Calculated properties

At the DFT-PBEsol level, V3Fe (Pm-3n) (-1.5% biaxial strain in the (001) plane) shows a lowest optical phonon at the zone centre (negative if imaginary) of 180.6 cm⁻¹.
As measured, unstrained Ti3C2Ge (MAX phase, P63/mmc) has a band gap of 0 eV (a metal, no gap). At the HISS+SOC level, Ti3C2Ge (No. 194) ((0001) plane strained biaxially by -0.8%) shows a theoretical band gap of 0.00 eV.
According to DFT (r2SCAN), B2PAs (No. 115) ((100) plane strained biaxially by -1.5%) has an energy relative to the unstrained cell of 7.450 meV/atom and a mean in-plane stress, positive in tension of -6.452 GPa.
According to TASK, Fr2TlIn3Cl6 (No. 38) has a hole mass (harmonic mean over directions) of 0.887 m_e.
According to TASK, SbCl2Br (No. 1) has a theoretical band gap of 3.06 eV.
At the DFT-PBEsol level, LuH2O2Cl (No. 11) shows a formation energy of -2.14 eV/atom.
At the HISS level, Zr2N2Se (No. 194) (+1% (0001) biaxial strain, out-of-plane dimension fixed) shows a theoretical smallest direct gap of 2.889 eV, an energy relative to the unstrained cell of 3.903 meV/atom and a mean in-plane stress, positive in tension of 4.049 GPa.
According to DFT (r2SCAN), MgHf2Au3 (P4/mmm) has a density of states within about 0.2 eV of the Fermi level of 0.724 states/eV per atom.
At the hybrid DFT (HSE06) level, Sc2Co2Al (Immm) shows a density of states within about 0.2 eV of the Fermi level of 0.373 states/eV per atom, a shear modulus (Hill average) of 36.27 GPa, a Young's modulus (Hill average) of 99.28 GPa, a Poisson's ratio (Hill average) of 0.368, a longitudinal speed of sound in a polycrystal of 5.889 km/s and a transverse speed of sound in a polycrystal of 2.687 km/s.
At the hybrid DFT (HSE06) level, MgPb3Sn2Te6 (C2/m) shows a lattice constant a of 19.65 Å, a lattice constant b of 4.505 Å, a lattice constant c of 9.036 Å, a density of 7.046 g/cm³, a mean distance to the nearest neighbour of 3.115 Å and a β of the conventional cell of 103.7 °.
At the PET-MAD-S 1.6 (machine-learned potential) level, half-Heusler LiZnAs (F-43m) shows a mean lattice thermal conductivity at 300 K of 6.416 W/(m K) and a mean lattice thermal conductivity at 300 K with a single isotope of each element of 6.611 W/(m K).
According to MS2, Ge2SiC (No. 115) (uniaxially strained by +2.25% along [110]) has a density of states within about 0.2 eV of the Fermi level of 0.035 states/eV per atom.
At the HSEsol level, NbIr (P21/m) shows a density of states within about 0.2 eV of the Fermi level of 0.514 states/eV per atom and a mean Fermi velocity of 6.065 10⁵ m/s.
At the r2SCAN+rVV10 level, Y2In2BN5 (R-3m) shows a formation energy of -0.39 eV/atom.
According to DFT (LDA), Ti3Pt3Ge2Si (No. 156) has a theoretical band gap of 0.86 eV.
At the hybrid DFT (HSE06) level, ordered Mg0.75Cd0.25O (No. 25) (remark: doubtful: it includes the strain energy of another functional's geometry) shows a formation energy of -2.28 eV/atom.
According to DFT-PBEsol, Hf2WN3 (No. 139) has a lowest optical phonon at the zone centre (negative if imaginary) of 77.37 cm⁻¹.
According to hybrid DFT (HSE06), Pb3ZnSTeSe2 (No. 38) has a volume of 30.2 Å³/atom.
According to DFT (LDA), AsS2 (No. 12) has a lowest optical phonon at the zone centre (negative if imaginary) of -48.61 cm⁻¹.
At the BEEF-vdW level, LiTcCl6 (No. 12) shows a formation energy of -0.96 eV/atom.
At the PET-OMat-S (machine-learned potential) level, Na2GeBr2Cl2 (No. 65) (remark: doubtful: the cell and its end members may not have kept one structure) shows an energy of mixing from Na2GeBr4 and Na2GeCl4 in the Cmmm structure of -9.135 meV/atom.
According to DFT (r2SCAN), Pb3SnS2Te2 (No. 156) (pressurized to 6 GPa) has a volume of 27.2 Å³/atom.
According to hybrid DFT (HSE06), K3Cu3P2 (No. 166) (pressurized to 1 GPa) has a change in volume of -3.326 %.
According to WC, Al2Co (P4/mmm) has a density of states within about 0.4 eV of the Fermi level of 0.443 states/eV per atom.
At the PET-OMAD-S (machine-learned potential) level, SrMg2InAl (No. 107) (remark: without LO-TO splitting) shows a highest zone-center phonon frequency of 278 cm-1.
At the DFT-PBEsol level, Gd2La2ON3 (Pm) shows a mean distance from O to its 6 nearest neighbours of 2.545 Å and a mean distance from N to its 6 nearest neighbours of 2.521 Å.
Measurements on unstrained SiC (4-layer polytype, P63mc) find a density of 3.21 g/cm³ (ceramic, sintered, mixed 4H/6H, powder with 0.6 wt% O). Measurements on unstrained SiC (4H, P63mc) find a = 3.08 Å (may contain about 1 at% Al, X-ray diffraction). According to DFT (r2SCAN), 4H-SiC (P63mc) (-0.5% biaxial strain in the (11-20) plane) has a lattice constant a of 3.066 Å, a lattice constant c of 10.02 Å, a density of 3.252 g/cm³, a mean distance to the nearest neighbour of 1.877 Å, a shortest distance from Si to its first shell of neighbours of 1.876 Å and a longest distance from Si to its first shell of neighbours of 1.886 Å.
At the DFT-PBEsol level, Cu2ZnSiS4 (Pmn21) (+1.5% biaxial strain in the (001) plane) shows an energy relative to the unstrained cell of 4.197 meV/atom and a mean in-plane stress, positive in tension of 2.512 GPa.
At the SevenNet-0+D3(BJ) (machine-learned potential) level, Ca2Mg2Se3S (Amm2) (remark: doubtful: the cell and its end members may not have kept one structure) shows an energy of mixing from CaMgS2 and CaMgSe2 in the Cmcm structure of 6.789 meV/atom.
At the DFT (r2SCAN) level, ordered In0.75Ga0.25As0.5Sb0.5 (No. 12) shows a volume of 24.5 Å³/atom.
At the hybrid DFT (HSE06) level, AlMo4 (No. 87) shows a bulk modulus of 245 GPa.
According to PBE0-1/3, InGa2AsP2 (No. 119) has a theoretical band gap of 2.72 eV.